Simulation summary

Compound & Symmetry & System & Method & Remark & Energy of substitution [eV] \\
\hline
Sn3GeSSe7 & Cm & Te substituting for Se (site 6 of 7), 1 in 21 & r2SCAN+D3(BJ)-ATM & - & 0.60 \\
Sr$_{3}$Al$_{2}$Ge$_{4}$ & C2/m & Zn substituting for Al (Zn$_\text{Al}$), 1 in 6 & PET-OMAD-S (machine-learned potential) & - & 0.16 \\
Zr5Ge3 & Fmmm & Ga substituting for Ge (9-fold site), 1 in 12 & r2SCAN+SOC & doubtful: it includes the strain energy of another functional's geometry & 0.66 \\
indium(II) sulfide (InS) & Pnnm & Fe substituting for S (Fe$_\text{S}$), 1 in 16 & HSE06 & - & 3.45 \\
Ni$_{5}$Si$_{3}$ & P6$_{3}$/mcm & Al substituting for Ni (Al$_\text{Ni}$) (8-fold site), 1 in 20 & r²SCAN & - & 1.38 \\
SrCa$_{2}$ZnN & Pmmm & Na substituting for Sr (Na$_\text{Sr}$), 1 in 6 & optB88-vdW & doubtful: it includes the strain energy of another functional's geometry & 1.00 \\
Y$_{2}$HfO$_{5}$ & C2/c & In substituting for Hf (In$_\text{Hf}$), 1 in 4 & r²SCAN & doubtful & 8.31 \\
ordered GeSb$_{2}$S$_{1.5}$Te$_{2.5}$ & Cm & Se substituting for S (Se$_\text{S}$) (site 1 of 3), 1 in 9 & r2SCAN+rVV10 & - & 0.11 \\